First-principles data

At the SCAN level, tetragonal ZrScRu2 [No. 123] shows a calculated band gap of 0.00 eV. At the DFT-PBEsol level, TaVC2 [P-3m1] (on the lattice of MoVC2) shows a mean distance to the nearest neighbour of 2.109 Å and a mean distance from the Ta site to its 6 nearest neighbours of 2.217 Å. Experiment gives Li (P63/mmc) a Debye temperature of 355 K (hcp, calorimetric). Experiment gives Li (Im-3m) a Poisson's ratio of 0.362. Experiment gives Li (bcc, Im-3m) a longitudinal speed of sound of 6.03 km/s (293 K). Experiment gives Li (phase not stated) a transverse speed of sound of 2820 m/s (83 K). According to PET-OMAD-S (machine-learned potential), hexagonal close-packed lithium has an elastic constant C44 of 4.72 GPa, a Poisson's ratio (Hill average) of 0.344, a longitudinal speed of sound in a polycrystal of 5.756 km/s, a transverse speed of sound in a polycrystal of 2.809 km/s and an elastic Debye temperature of 344.7 K. According to DFT-PBEsol, trigonal Ba2SrHg3 [No. 164] has a longitudinal speed of sound in a polycrystal of 2.527 km/s, a transverse speed of sound in a polycrystal of 1.419 km/s and an elastic Debye temperature of 146.7 K. According to GLLB-SC, zinc-blende aluminum phosphide (uniaxial strain ∥ [001]: -2%) (remark: doubtful: the result may have an error that comes from the set-up or the analysis) has a mean electron effective mass of 0.35 m_e. According to DFT-PBEsol, WNi [Pm-3m] (on the lattice of WMo) has a density of states within about 0.2 eV of the Fermi level of 1.739 states/eV per atom, a mean Fermi velocity of 2.609 10⁵ m/s, a largest spin moment on one atom of 0.000 μB, a Drude plasma energy (mean over directions) of 5.238 eV and a resistivity times mean free path, ρλ (mean over directions) of 6.099 10⁻¹⁶ Ω m². At the DFT-PBE level, YZr3B8 [P6/mmm] shows a volume of 10.7 Å³/atom. In the lab, unstrained NaBr (NaCl structure, Fm-3m) shows a density of 3.2 g/cm³. In the lab, unstrained NaBr (cubic, Fm-3m) shows a = 5.977 Å. At the DFT-r2SCAN level, rock-salt sodium bromide (ε_biax = +1% in the (111) plane) shows a lattice constant a of 5.956 Å, a density of 3.236 g/cm³, a mean distance to the nearest neighbour of 2.978 Å, a shortest distance from Na to its first shell of neighbours of 2.978 Å, a longest distance from Na to its first shell of neighbours of 2.978 Å and a strain normal to the (111) plane of -0.813 %.